Computed values

We ran DFT-r2SCAN on Ba4HfRu3O12 (space group R-3m) and found that its magnetic moment is 0.0 μB/atom. We ran DFT-r2SCAN on YScPd4Al2 (space group P-6m2) and found that its mean atoms-in-molecules (AIM) charge on Y is 1.77 e, its mean atoms-in-molecules (AIM) charge on Sc is 1.66 e, its mean atoms-in-molecules (AIM) charge on Pd is -1.62 e and its mean atoms-in-molecules (AIM) charge on Al is 1.52 e. We ran r2SCAN+U+rVV10 shifted to the HSE06 gap on Fr2VI5 (space group Fmm2) and found that its n(0) is 1.94, its electronic contribution to the dielectric constant is 3.78, its n(589 nm) is 2.11, its Δn (long-wavelength limit) is 0.072, its Δn at 589 nm is 0.107 and its photon energy at which the direct absorption coefficient reaches 1 μm⁻¹ is 2.29 eV. When YbCuSi (space group P63/mmc) is calculated with DFT-r2SCAN, the electric field gradient (EFG) V_zz at copper nuclei is 5.42 ×10²¹ V/m², the (V_xx − V_yy)/V_zz at the Cu site is 0.00, the Cu quadrupolar coupling magnitude is 28.8 MHz, the highest Cu NQR frequency is 14.4 MHz, the electric field gradient (EFG) V_zz at silicon nuclei is 0.21 ×10²¹ V/m² and the (V_xx − V_yy)/V_zz at the Si site is 0.00. We ran DFT-r2SCAN on Ti3Zn4Ga2 (space group C2/m) and found that its resistivity–mean free path product along the worst axis is 30.9 ×10⁻¹⁶ Ω m². When La2Zn2Ga (space group C2/m) is calculated with DFT-r2SCAN, the mean atoms-in-molecules (AIM) charge on La is 1.18 e, the mean atoms-in-molecules (AIM) charge on Zn is -0.68 e and the mean atoms-in-molecules (AIM) charge on Ga is -1.01 e. We ran r2SCAN+rVV10 on Rb6BiSb (space group P-6m2) and found that its enthalpy of formation is -0.5 eV per atom. When KCr3O8 (space group C2/m) is calculated with r2SCAN+U, the electric field gradient (EFG) V_zz at potassium nuclei is -2.34 ×10²¹ V/m², the (V_xx − V_yy)/V_zz at the K site is 0.03, the K quadrupolar coupling magnitude is 3.41 MHz and the highest K NQR frequency is 1.70 MHz. We ran DFT-r2SCAN on NiGeAs (space group Pmn21) and found that its mean atoms-in-molecules (AIM) charge on Ni is -0.07 e, its mean atoms-in-molecules (AIM) charge on Ge is 0.25 e and its mean atoms-in-molecules (AIM) charge on As is -0.18 e. When LaYIn3 (space group Cmcm) is calculated with DFT-r2SCAN, the n(La 5d) per atom summed over filled states is 2.2, the occupied La 5d band centre relative to E_F is -1.83 eV, the n(La 4f) per atom summed over filled states is 0.1, the occupied La 4f band centre relative to E_F is -1.38 eV, the n(Y 4d) per atom summed over filled states is 2.0 and the occupied Y 4d band centre relative to E_F is -1.61 eV. When Hf3Zr3NiSb2 (space group P-62m) is calculated with DFT-r2SCAN, the V/N is 21 Å³/atom. We ran DFT-r2SCAN on WNi2Ir (space group I-4m2) and found that its enthalpy of formation is -0.2 eV per atom.